Calculated properties

| Crystal | Space group | Functional | Remark | Result |
|---|---|---|---|---|
| MnGa2 | P-1 | r2SCAN+rVV10 | - | highest magnetic moment on any atom 3.40 μ_B; μ_0M_s 0.00 T; magnitude of the spin polarisation P at the Fermi energy 0.00 %; energy gain of the FM state over the most stable alternative spin configuration -175 meV per magnetic atom |
| Mn2Fe3Al3 | Immm | r²SCAN | - | highest magnetic moment on any atom 3.33 μ_B; μ_0M_s 1.53 T; magnitude of the spin polarisation P at the Fermi energy 23 % |
| Sc$_7$P$_3$ | No. 186 | r2SCAN+rVV10 | the magnetic order is undecided | highest magnetic moment on any atom 0.15 μ_B; μ_0M_s 0.07 T; magnitude of the spin polarisation P at the Fermi energy 29 % |
| Zr3Co8Cu | R3m | r²SCAN | - | highest magnetic moment on any atom 1.70 μ_B; μ_0M_s 0.70 T; magnitude of the spin polarisation P at the Fermi energy 49 %; energy gain of the FM state over the most stable alternative spin configuration 13 meV per magnetic atom |